DFT results

Formula, Space group, Method, Result
MnPt3Si, P4/nmm, r2SCAN, mass per unit volume 14.64 g/cc; decomposition energy ΔEd (compound minus competing phases) 16 meV per atom; cohesive energy of the solid 5.74 eV per atom; density of states at the Fermi energy 0.25 per eV per atom
MnI2·2H2O, C2/m, r²SCAN+rVV10, maximum local magnetic moment 4.10 μ_B; saturation magnetization 0.00 T; energy advantage of parallel spin alignment over the best alternative arrangement -5 meV per magnetic atom